Computed values

When cubic CSi5N8 (space group No. 216) is calculated with PET-OMAD-S (machine-learned potential), the B_0 is 313 GPa.

When monoclinic copper iron tantalum oxide (CuFeTa2O7) (space group No. 5) (at the lattice parameters of CuFeV2O7) is calculated with DFT (PBEsol), the nearest-neighbor distance averaged over all atoms is 1.865 Å and the average distance from the Ta site to its 4 nearest neighbors is 1.892 Å.

When KNbO3 (space group P4mm) (+1.5% biaxial strain in the (001) plane) is calculated with DFT-LDA, the frequency of the lowest Γ-point optical mode (negative values denote imaginary frequencies) is -207.8 cm⁻¹, the average electronic part of the relative permittivity is 6.323, the directionally averaged long-wavelength refractive index is 2.514 and the birefringence Δn (n_e − n_o) is -0.078. Experiment gives unstrained KNbO3 (Amm2) an electronic permittivity of 4.5 (single crystal, at 1060 nm, square of refractive index at 1.06 um), a refractive index of 2.33 (at 633 nm) and a size of the birefringence of 0.1478 (single crystal).

We ran DFT (PBE) on GeSb2Te4 (space group I-4m2) and found that its formation energy per atom is 0.00 eV per atom. Experimentally, GeSb2Te4 (phase not stated) has a formation enthalpy of -92 kJ/mol.

We ran SevenNet-0 (machine-learned potential) on rhombohedral Mg2ZrGeO6 (space group No. 146) and found that its B_0 is 139 GPa.

When Ga2AlBAs4 (space group Pm) (-0.75% uniaxial strain along [100]) is calculated with DFT (PBE), the m_h* (harmonic average over directions) is 0.127 m_e, the E_strained − E_unstrained is 0.382 meV per atom and the σ (uniaxial, tension positive) is -0.734 GPa.

We ran DFT (PBEsol) on orthorhombic ScTaPt2 intermetallic (space group No. 38) and found that its near-Fermi-level density of states (DOS, window half-width ≈ 0.2 eV) is 0.650 states/eV per atom and its mean magnitude of the group velocity on the Fermi surface is 3.236 10⁵ m/s.

We ran PET-MAD-S 1.6+D3(BJ) (machine-learned potential) on O1-NiO2 (space group P-3m1) and found that its volume is 9.9 Å3/atom.